Calculated properties

| Formula | System | Theory | Remark | Energy of the defect at the boundary minus that of the same defect in bulk NiSi [eV] |
|---|---|---|---|---|
| diffusion of the Si vacancy along the (110) twin boundary in MnP-type NiSi | - | DFT-r2SCAN | not checked against measurements | -0.63 |
| diffusion of the Si vacancy along the coincidence interface of Pnma NiSi(010) with Ta-terminated WC-type TaN(0001) | matched at 5:19 surface cells, rotated by 7.4°, TaN strained by 3.5% and -3% | RPBE | the same calculation in r2SCAN missed its lab check; an idealized interface | -0.76 |